Formula & Space group & System & Theory & Remark & Result \\
\hline
hexagonal Ru & #194 & substitutional chlorine atom & PBEsol & not checked against measurements & formation energy relative to that of Cl's most stable site 0.00 eV \\
TiHF$_{2}$⁻ + F dissociation channel of electron attachment to an isolated TiHF$_{3}$ molecule & - & - & ωB97M-V//ωB97X-D3(BJ) & not checked against measurements & thermochemical threshold energy at 0 K 4.68 eV \\
7-layer-thick WSe$_{2}$ film stacked AbA-BcB-CaC-AbA-BcB-CaC-AbA & - & stacking written from the bottom layer up, anion sites capitalized & r²SCAN+rVV10 & - & lattice constant (fixed at the lone layer's) 3.303 Å; electrostatic potential step (vacuum above minus below) -294.9 mV; out-of-plane 2D polarization (positive upward) -2.611 pC/m \\
amorphous In-Ga oxide (In:Ga = 1:5) & - & O atom (bonded to 3 Ga; 3.66 Å from the defect) at interstitial H (charge -1; as a hydroxyl; nearest metals Ga at 2.5 Å, In at 2.6 Å, Ga at 2.7 Å, Ga at 3.0 Å and Ga at 3.1 Å) & HSE06 on r²SCAN geometries & such values missed their lab check; a learned potential made the glass; metals trap two of the electrons, and in HSE06 such forms are almost never as stable as charge +1 & quadrupole coupling C_Q of ¹⁷O 4.56 MHz \\
amorphous oxide of In and Zn in the atomic ratio 1:3 & - & In atom (neighbours O at 2.07, 2.16, 2.19, 2.21 and 2.24 Å; nearest metal Zn at 2.93 Å; 2.05 Å from the defect) at an O vacancy (charge +1; the missing O was bonded to 1 In and 3 Zn; nearest metals Zn at 1.6 Å, In at 2.1 Å, Zn at 2.1 Å, Zn at 2.5 Å and Zn at 3.1 Å) & r²SCAN & not checked against measurements; a learned potential made the glass; it may ionize in a larger cell; this method's Ga and In couplings were 30 to 70% too small in two measured radicals; the isotropic part lacks core polarization; this form is never the stable one in HSE06 & isotropic ¹¹⁵In hyperfine coupling 271 MHz; principal ¹¹⁵In hyperfine value (smallest in size) 263 MHz; principal ¹¹⁵In hyperfine value (middle in size) 265 MHz; principal ¹¹⁵In hyperfine value (largest in size) 284 MHz \\
[MoO(O$_{2}$)$_{3}$]²⁻ in aqueous solution & - & roughly pentagonal bipyramidal, singlet, ligand bound by 6 O; ligand, in any protonation state: peroxide & B3LYP-D4/C-PCM with no outer waters & - & highest harmonic wavenumber 935 cm-1 \\
In4AsP3 & P-43m & interstitial Cr, an ordered alloy & HSE06 & a lower state may be missing; less sure for a partly filled d or f shell; a charge may not be stable; this method missed its lab check & transition level above valence band (+2/+1) 0.09 eV; transition level below conduction band (+2/+1) 1.05 eV \\
wurtzite GaN with Zn on 16.7% of the cation sites and Nb on 8.33% of the cation sites & - & stress-free, one quasi-random Ga36Zn8Nb4N48 cell & LDA & the same calculation in r2SCAN+rVV10 missed its lab check & optical permittivity perpendicular to c 6.39; optical permittivity along c 6.65 \\
(101) surface of α-cristobalite SiO$_{2}$ with a single-silanol density of 4.9 nm⁻² & - & etch step (*NH)(*O)2SiF + HF(g) + H2O(g) → (*NH)(*O)SiF2 + *OH + H2O(g) (HF breaking the Si-O back bond, with H2O as the proton's relay; NH in place of one of the site's O neighbours), computational cell spanning 1.63 nm² in the surface plane & HSE06-D3(BJ)//r²SCAN+rVV10 & r2SCAN+rVV10 missed its lab check on barriers; a better way to the gas may need less & overall barrier (largest rise from any state to a later one, desorption included) 1.44 eV \\
monoclinic hafnium oxide & - & Re$_\text{Hf}$, spin magnetic moments of 3 and 2 μB in charge states 0 and -1, respectively & HSE06 & - & mass-weighted displacement ΔQ between the charge states (0/-1) 1.54 amu^½ Å; largest displacement of an atom between the charge states (0/-1) 0.14 Å \\
gaseous TeO(OH) & - & name: hydroxooxotellurium & ωB97M-V//ωB97X-D3(BJ) & not checked against measurements & vertical ionization energy 8.90 eV; adiabatic ionization energy 8.78 eV; vertical electron affinity 1.42 eV; adiabatic electron affinity 1.68 eV; anion vertical detachment energy 1.83 eV \\
the gas-phase dissociative ionization e⁻ + SnMe(OH) → SnMe⁺ + OH + 2 e⁻ & - & - & CCSD(T)//ωB97X-D3(BJ) & not checked against measurements & thermochemical threshold energy at 0 K 10.75 eV \\
elementary step CH$_{3}$CO* + * → CH$_{3}$C* + O* on Cu(111) & - & - & RPBE//rev-vdW-DF2 & not checked against measurements & reaction energy (each species adsorbed separately) 1.09 eV \\
a free-standing (001) film of 2 cation layers cut from polar orthorhombic (Pca21) Hf0.5Zr0.5O2 & - & polar axis c, Hf and Zr in alternate planes, in-plane lattice relaxed, with areas as cut, bare, faces named by its polarization as cut & r²SCAN on r²SCAN+rVV10 geometries & not checked against measurements & energy of the crystal that it was cut from relative to the bulk monoclinic (P21/c) phase 55.3 meV per cation \\
halite-type AlN with dysprosium replacing 16.7% of the host cations & - & fully relaxed Al$_{40}$Dy$_{8}$N$_{48}$ supercell, one special quasi-random structure & LDA & the same calculation in r2SCAN+rVV10 missed its lab check & energy relative to the wurtzite phase 283.7 meV per formula unit \\
monoclinic (P21/c) Hf$_{0.5}$Zr$_{0.5}$O$_{2}$ with Gd on 6.25% of cation sites and F on 3.12% of anion sites & - & fully relaxed Hf$_{15}$Zr$_{15}$Gd$_{2}$O$_{62}$F$_{2}$ supercell, one special quasi-random structure & r²SCAN+rVV10 & - & effective coordination number of Gd 6.8; mean bond length of Gd 2.275 Å; effective coordination number of Hf 6.7; mean bond length of Hf 2.129 Å; effective coordination number of Zr 6.7; mean bond length of Zr 2.142 Å \\
Si vacancy with added H near the interface of HfO2/SiO2 on Si0.75Ge0.25(001) strained to Si & - & Si$_{0.75}$Ge$_{0.25}$ side, 3.1 Å from interface 1, i.e. the upper (001) face of Si$_{0.75}$Ge$_{0.25}$ meeting SiO$_{2}$ & r²SCAN & one site in one model; one charge is only metastable; the same calculation in HSE06 missed its lab check & transition level above valence band of Si0.75Ge0.25 (+1/0) -0.28 eV; transition level above valence band of Si0.75Ge0.25 (-1/-2) 0.73 eV \\
reaction Nb(N(CH3)2)5(g) + 2 SiH3N(CH3)2(g) → NbSi2(s) + 7 CH3NCH2(g) + 13/2 H2(g) & - & - & RPBE//rev-vdW-DF2 & this method missed its lab check, putting depositions too far uphill & electronic reaction energy 5.51 eV; reaction free energy with each gas at 1 bar (200 °C) -2.81 eV; reaction free energy with each gas at 1 bar (300 °C) -4.26 eV; reaction free energy with each gas at 1 bar (400 °C) -5.73 eV \\
H$_{2}$SO$_{4}$-promoted aqueous-phase hydrolysis of the Si-O linkage in the Si(OSiH$_{3}$)F$_{2}$-OSiH$_{3}$ cluster representing SiO$_{2}$ & - & associative mechanism, 3 additional explicit waters, preformed etchant complex at 1 mol/L & ωB97M-V/SMD//B3LYP-D4 & this method missed its lab check & electronic energy of the product complex relative to the separated reactants -19.1 kJ/mol \\
the reaction SiF2I* → SiFI* + F* on Co/Si-terminated CoSi(100) & - & - & harmonic transition-state theory on r²SCAN+rVV10//rev-vdW-DF2 & the same calculation in rev-vdW-DF2 missed its lab check on barriers; no saddle was found on the path; the slab's lower magnetic state isn't used & log10 of the forward rate constant in s⁻¹ (200 °C) 6.9; log10 of the forward rate constant in s⁻¹ (300 °C) 8.1; log10 of the forward rate constant in s⁻¹ (400 °C) 8.9; log10 of the backward rate constant in s⁻¹ (300 °C, per site at unit coverages) 11.7 \\
gas-phase reaction Hf(MeCp)(OtBu)3 → Hf(MeCp)(OH)(OtBu)2 + Me2C=CH2 & - & - & ωB97M(2)//PBE0-D3(BJ) & not checked against measurements & activation enthalpy at 298 K (one step) 251.4 kJ/mol \\
gas-phase dissociative ionization e⁻ + AlH(iPr) → AlH + iPr⁺ + 2 e⁻ & - & - & B2GP-PLYP-D3(BJ)//ωB97X-D3(BJ) & not checked against measurements & thermochemical threshold energy at 0 K 8.86 eV \\
gaseous MgS & - & name: magnesium monosulfide & ωB97X-D3(BJ) & - & Hirshfeld charge on the Mg atom 0.60 e; Hirshfeld charge on the S atom -0.60 e \\
SiFN(CH3)2 adsorbed on Si-terminated NiSi2(111) & - & - & optB88-vdW//rev-vdW-DF2 & the same calculation in rev-vdW-DF2 missed its lab check & formation energy (against CH4(g), NH3(g), SiH4(g), HF(g) and H2(g)) -0.59 eV \\
gaseous GeMe3(vinyl) & - & name: trimethyl(vinyl)germane & binary-encounter-Bethe (BEB) theory on Hartree-Fock orbitals with an ωB97M-V threshold & not checked against measurements & peak total electron-impact ionization cross section 17.0 Å²; electron energy at the peak of the ionization cross section 70 eV \\
*TaCl$_{4}$ → *TaCl$_{3}$ + *Cl on Al$_{3}$Ta(110) (Al-terminated) & - & - & r²SCAN+rVV10//rev-vdW-DF2 & this method puts whole depositions too far uphill; the program warned about an electronic state & reaction energy (each species adsorbed separately) 0.26 eV \\
breaking of the Si-O bond in a cluster model of SiO$_{2}$, Si(OH)$_{3}$-OSiH$_{3}$, on reaction with H$_{2}$F$_{3}$⁻ in the aqueous phase & - & extra explicit waters: 3, etchant: 1 M, mechanism: associative & PBE0-D3(BJ)/SMD//B3LYP-D4 & this method missed its lab check & Gibbs energy barrier at 25 °C (largest rise from the reactants or any minimum reached first) 54.1 kJ/mol; log10 of the Eyring rate per bond in s⁻¹ (25 °C, 1 mol/L of etchant) 3.3 \\
N-doped ferromagnetic Ni(111) (one Ni site substituted, 2.0 Å below the surface) & - & nitrogen relaxes away from the ideal site & rev-vdW-DF2 & this method missed its lab check on pure metals & substitution energy (N taken from gaseous NH3 minus 3/2 H2, Ni returned to ferromagnetic solid Ni) 2.12 eV; segregation energy (from the like site 4.0 Å deep, negative if this site is favored) -0.49 eV \\
gas-phase oxidative addition of SiH$_{2}$Cl$_{2}$ to Rh(CH$_{2}$CHCH$_{2}$)(CO)$_{2}$ to form Rh(CH$_{2}$CHCH$_{2}$)(SiH$_{2}$Cl)Cl(CO)$_{2}$ & - & - & ωB97X-D3(BJ) & a species has a lower, rearranged form & reaction entropy at 298 K and 1 bar -174.1 J/(mol K); zero-point contribution to the reaction enthalpy 6.0 kJ/mol \\
gaseous i-C3F7I⁺ & - & doublet, cation of: heptafluoro-2-iodopropane & ωB97X-D3(BJ) & - & highest Hirshfeld spin population on one F atom 0.01; lowest Hirshfeld spin population on one C atom 0.00; highest Hirshfeld spin population on one C atom 0.01; Hirshfeld spin population on the I atom 0.95 \\
amorphous 2:1:3 indium-gallium-zinc oxide & - & Ga atom (neighbours O at 1.78, 1.84 and 1.91 Å; nearest metal In at 3.01 Å; 2.72 Å from the defect) with the most spin in its sphere at an O vacancy (charge +1; the missing O was bonded to 2 In, 1 Ga and 1 Zn; nearest metals In at 2.4 Å, In at 2.4 Å, Zn at 2.5 Å, Ga at 2.7 Å and Ga at 3.2 Å) & LAK on r²SCAN geometries & a learned potential made the glass; it may ionize in a larger cell; this form is never the stable one in HSE06 & net s spin on the atom (in its PAW sphere) 0.044 electrons; net p spin on the atom (in its PAW sphere) 0.059 electrons; net d spin on the atom (in its PAW sphere) 0.017 electrons \\
amorphous Ta$_{2}$O$_{5}$ with 4.7 OH per 100 Å² of surface & - & reaction O-H* + HfCp2Cl2 → O-Hf(C5H5)2Cl* + HCl (HfCp2Cl2 = dichlorobis(cyclopentadienyl)hafnium), surface cell area 1.27 nm², p = 10 Pa & transition-state theory on r²SCAN+rVV10 & this method missed its lab check on sticking probabilities; one patch of a glass that a learned potential made; the slab has a lower form; with estimated vibrations & Arrhenius activation energy of the reaction from the adsorbed state (250 °C) 0.60 eV; log10 of the prefactor of the reaction from the adsorbed state in s⁻¹ (250 °C) 11.5; log10 of the rate constant of the reaction from the adsorbed state in s⁻¹ (250 °C) 5.7; log10 of the reverse rate constant in s⁻¹ (250 °C) 11.2; log10 of the reaction probability per collision (250 °C) -0.1 \\